DFT results

Crystal; Functional; Segregation energy from the bulk [eV]; Shift of the electron barrier [eV]; Volume added by the dopant [Å³]
B impurity occupying Si site 5 in layer 1 of an amorphous Ti0.50Si0.50 contact to Si (1 Ti and 4 Si neighbors, wide sample 6); r²SCAN (VASP, relaxed, k points: 3); -0.57; 0.069; -10.6